{"formula": "the aqueous cleavage of the Si-N bond of Si(OSiH3)(NH2)2-NHSiH3 (a cluster model of silicon oxynitride) by HF2⁻ with NH4⁺", "case": "3 further explicit waters, etchant at 1 mol/L, its parts already together, associative path", "xc": "ωB97M-V/C-PCM//B3LYP-D4", "remark": "this method missed its lab check; probably overstates the barrier, as another protonated group would leave first; another path, with a much lower barrier, may be taken instead; ωB97M-V's Si-N barriers are far below those from measured etch rates", "Gibbs energy barrier at 25 °C (largest rise from the reactants or any minimum reached first) [kJ/mol]": 46.7, "log10 of the Eyring rate per bond in s⁻¹ (25 °C, 1 mol/L of preassociated etchant)": 4.6}
{"formula": "HF₂⁻ attack on a Zr(OH)₃-OZr(OH)₃ cluster representing ZrO₂ with Zr–O bond rupture in aqueous medium", "case": "alternative path (not the lowest found) with the incoming ligand adding to the metal first, 6 extra explicit waters, 1 M etchant", "xc": "r2SCAN-D4/SMD//B3LYP-D4", "remark": "this method missed its lab check; the metal has fewer neighbors than in many solids, so may react far more easily than its film; the metal may hold too few waters; ωB97M-V's barriers on metals are below measured ones; forms with a further bridge, which can be much lower, were left out", "Gibbs energy barrier at 25 °C (largest rise from the reactants or any minimum reached first) [kJ/mol]": 51.9}
{"formula": "OH⁻ attack on a Si(OH)₃-OSi(OH)₂F cluster representing SiO₂ with Si–O bond rupture in aqueous medium", "case": "associative alternative to the lowest reaction path identified, at 1 M etchant with 3 more explicit waters", "xc": "PBE0-D3(BJ)/SMD//B3LYP-D4", "remark": "this method missed its lab check", "Gibbs energy barrier at 25 °C (largest rise from the reactants or any minimum reached first) [kJ/mol]": 68.4}
{"formula": "aqueous reaction of HF with SiF₃–N(SiH₃)₂ (a molecular model of silicon nitride) to cleave the Si–N linkage", "case": "associative alternative to the lowest reaction path identified, at 1 M etchant with 4 more explicit waters", "xc": "ωB97M-V/SMD//B3LYP-D4", "remark": "this method missed its lab check; ωB97M-V's Si-N barriers are far below those from measured etch rates", "Gibbs energy barrier at 25 °C (largest rise from the reactants or any minimum reached first) [kJ/mol]": 35.4}
{"formula": "breaking of the Si-O bond in a cluster model of SiO₂, Si(OH)₂F-OSiH₃, on reaction with HF in the aqueous phase", "case": "associative alternative to the lowest reaction path identified, at 1 M etchant with 4 more explicit waters", "xc": "ωB97M-V/C-PCM//B3LYP-D4", "remark": "this method missed its lab check", "Gibbs energy barrier at 25 °C (largest rise from the reactants or any minimum reached first) [kJ/mol]": 49.6}
{"formula": "Si–N bond-breaking reaction of Si(NH₂)(OH)₂-N(SiH₃)₂ (a cluster representing silicon nitride) with HF and H₃PO₄ in water", "case": "3 extra explicit H2O, [preassociated etchant] = 1 M, associative mechanism", "xc": "LC-ωPBE-D3(BJ)/SMD//B3LYP-D4", "remark": "this method missed its lab check; probably overstates the barrier, as another protonated group would leave first; ωB97M-V's Si-N barriers are far below those from measured etch rates", "Gibbs energy barrier at 25 °C (largest rise from the reactants or any minimum reached first) [kJ/mol]": 30.8, "log10 of the Eyring rate per bond in s⁻¹ (25 °C, 1 mol/L of preassociated etchant)": 7.4}
{"formula": "the aqueous oxidation of the Si-Ge bond of SiH2(OH)-GeH3 (a cluster model of SiGe) by ClO⁻", "case": "3 further explicit waters, etchant at 1 mol/L, one-step oxidation", "xc": "PBE0-D3(BJ)/SMD//B3LYP-D4", "remark": "this method missed its lab check; only the oxidant's O transfer was searched, and its Cl transfer may be much faster; ωB97M-V's barriers for Ge and SiGe are far above those from measured etch rates", "Gibbs energy barrier at 25 °C (largest rise from the reactants or any minimum reached first) [kJ/mol]": 37.9, "log10 of the Eyring rate per bond in s⁻¹ (25 °C, 1 mol/L of etchant)": 6.2}
{"formula": "the aqueous oxidation of the Si-Si bond of SiF3-SiH(SiH3)2 (a cluster model of silicon) by HO2⁻", "case": "3 further explicit waters, etchant at 1 mol/L, a second alternative to the lowest path found, multistep oxidation", "xc": "r2SCAN-D4/SMD//B3LYP-D4", "remark": "this method missed its lab check; rough, as a constrained structure stands in for a saddle", "Gibbs energy barrier at 25 °C (largest rise from the reactants or any minimum reached first) [kJ/mol]": 45.0}
{"formula": "Si–H bond breaking by F⁻ attack on SiH(GeH₃)(OH)-H in water (cluster model for SiGe)", "case": "plus 3 explicit H2O, etchant conc. 1 M, proceeding associatively", "xc": "r2SCAN-D4/SMD//B3LYP-D4", "remark": "this method missed its lab check; rough, as its top isn't a saddle", "Gibbs energy barrier at 25 °C (largest rise from the reactants or any minimum reached first) [kJ/mol]": 70.1, "log10 of the Eyring rate per bond in s⁻¹ (25 °C, 1 mol/L of etchant)": 0.5}
{"formula": "Ge(GeH₃)(OH)₂-GeH₃ + CH3COOOH reaction (aqueous Ge-Ge oxidation, cluster model of Ge)", "case": "stepwise oxidation mechanism, 3 additional explicit waters, etchant concentration 1 mol/L", "xc": "PBE0-D3(BJ)/SMD//B3LYP-D4", "remark": "this method missed its lab check; B3LYP-D4 and ωB97M-V disagree, so the saddle may be misplaced; ωB97M-V's barriers for Ge and SiGe are far above those from measured etch rates", "Gibbs energy barrier at 25 °C (largest rise from the reactants or any minimum reached first) [kJ/mol]": 83.9, "log10 of the Eyring rate per bond in s⁻¹ (25 °C, 1 mol/L of etchant)": -1.9}
{"formula": "aqueous oxidation of the Si-P bond of SiH2(OH)-PH2 (a cluster model of phosphorus-doped silicon) by ClO⁻", "case": "stepwise oxidation mechanism, 3 additional explicit waters, etchant concentration 1 mol/L", "xc": "ωB97M-V/SMD//B3LYP-D4", "remark": "this method missed its lab check; only the oxidant's O transfer was searched, and its Cl transfer may be much faster", "Gibbs energy barrier at 25 °C (largest rise from the reactants or any minimum reached first) [kJ/mol]": 47.9, "log10 of the Eyring rate per bond in s⁻¹ (25 °C, 1 mol/L of etchant)": 4.4, "log10 of the second-order Eyring rate constant per bond in L mol⁻¹ s⁻¹ (25 °C, dilute limit)": 4.4}
{"formula": "aqueous-phase reaction of NH₃ with Si(SiH₃)₂(OH)-SiH₃ (Si cluster model) that breaks the Si-Si bond", "case": "plus 3 explicit H2O, etchant conc. 1 M, proceeding associatively", "xc": "r2SCAN-D4/SMD//B3LYP-D4", "remark": "this method missed its lab check; rough, as its top isn't a saddle", "Gibbs energy barrier at 25 °C (largest rise from the reactants or any minimum reached first) [kJ/mol]": 118.1, "log10 of the Eyring rate per bond in s⁻¹ (25 °C, 1 mol/L of etchant)": -7.9}